Calculated properties

Within PBE, a neutral Ta-on-Nb antisite in TaNb2C3 in Immm (30-atom cell, from the pure elements) is found to have a formation energy of -0.06 eV.

Cu₂MnSn(100) surface in Ama2, no. 40 (6.4 Å film) was studied in PBEsol (remark: not the ground state), where its calculated band-gap energy equals 0.00 eV.